DFT results

| compound | symmetry | functional | G-modulus [GPa] | modulus of elasticity in tension [GPa] | Poisson ratio (ν) | density [g/cc] | bulk modulus of elasticity [GPa] | universal anisotropy index A^U | lab value |
|---|---|---|---|---|---|---|---|---|---|
| HfNiRu2B | P4/mmm, #123 | r²SCAN | 125 | 321 | 0.28 | 11.5 | 240 | 0.28 | - |
| Ba(NH3)(BH4)2 | Pnma, #62 | r²SCAN | 9.3 | 23.7 | 0.27 | 2.09 | 16.5 | 0.15 | - |
| Sc4MgRh5 | P4/mmm, #123 | r²SCAN | 66.9 | 174 | 0.30 | 7.38 | 144 | 0.07 | - |
| PdSe2S2 | P-1, #2 | r²SCAN | 21.1 | 54.0 | 0.28 | 5.16 | 40.1 | 1.4 | - |
| barium hexafluorogermanate | R-3m, #166 | r²SCAN | 16.2 | 43.7 | 0.35 | 4.74 | 49.3 | 4.4 | density = 4.56 g/cm³ |
| Sr4Fe4O11 | Cmmm, #65 | r2SCAN+U | 83.0 | 210 | 0.27 | 5.37 | 149 | 0.19 | - |
| Ba3YFe2O9 | P-3m1, #164 | r2SCAN+U | 73.8 | 186 | 0.26 | 6.21 | 129 | 0.16 | - |
| CaMn2Al10 | Cmcm, #63 | r²SCAN | 59.1 | 143 | 0.21 | 3.27 | 81.7 | 0.10 | - |
| ZrTiRh4Zn2 | P4/mmm, #123 | r²SCAN | 82.7 | 218 | 0.32 | 9.71 | 201 | 0.22 | - |
| Ti3Ru2Pt | P4/mmm | r²SCAN | 79.5 | 213 | 0.34 | 10.1 | 221 | 0.01 | - |
| Ag2HfSn | P4/mmm | r²SCAN | 38.0 | 102 | 0.34 | 10.8 | 104 | 2.2 | - |
| Mg2TeSe | Cm | r2SCAN+rVV10 | 15.0 | 40.5 | 0.35 | 3.59 | 44.1 | 1.2 | - |
| Pt3SnBi2 | Cmcm | r²SCAN | 34.6 | 94.8 | 0.37 | 14 | 122 | 0.64 | - |
| SrPtCuAs2 | P4/nmm, #129 | r²SCAN | 39.3 | 104 | 0.32 | 8.43 | 94.6 | 0.11 | - |
| LaPt3P | P4mm, #99 | r²SCAN | 59.2 | 159 | 0.34 | 13.7 | 166 | 0.11 | - |
| Li5AuO4 | C2/m, #12 | r²SCAN | 45.8 | 117 | 0.27 | 4.85 | 83.2 | 1.6 | - |